First-principles data

formula  symmetry  case  method  result
titanium trialuminide  P4/mmm  -  GGA-PBE  N(E) within ~0.2 eV of EF 0.771 states/eV per atom; average vF 4.073 10⁵ m/s
MoGeSi  Cmmm  ε_[001] = -1.2%, uniaxial  optB88-vdW  N(E) within ~0.2 eV of EF 0.157 states/eV per atom
TiMo  R-3m  -  GGA-PBEsol  N(E) within ~0.2 eV of EF 1.235 states/eV per atom; average vF 4.168 10⁵ m/s; ΔE relative to Cmmm 267.9 meV per atom
CrSi  P213  +0.5% uniaxial strain along [111]  GGA-PBE  N(E) within ~0.2 eV of EF 1.039 states/eV per atom